Simulation summary

r2SCAN run on MgSi7C7 (space group P3m1, trigonal) finished: incompressibility = 203 GPa
r2SCAN run on ScH3 (space group Fm-3m), (111) surface finished: surface formation energy = 0.47 J m-2
r2SCAN run on ordered Mg0.5Zn0.5O (space group R-3m, rhombohedral) finished: ρ_calc = 5.31 g/cc, decomposition energy ΔEd (compound minus competing phases) = 50 meV per atom, E_coh per atom = 4.47 eV/atom
HSE06 run on SiP2O7 (silicon diphosphate) (space group P63/m, hexagonal) finished: formation energy from the elements = -2.42 eV/atom
r2SCAN+rVV10 run on InSn4Bi4Sb3 (space group P3m1) finished: net magnetic moment μ = 0.00 μB per atom
r2SCAN run on Ca3Ga4O9 (space group Cmm2, orthorhombic) finished: formation energy from the elements = -2.57 eV/atom
PBEsol run on CoNi3H8 (space group Pm-3m, cubic) finished: Allen–Dynes logarithmic average frequency = 37.3 meV, λ × mean-squared phonon energy = 2035 meV²
r2SCAN run on Y3InRh4O12 (space group Pmc21, orthorhombic) finished: V/N = 11.3 Å³/atom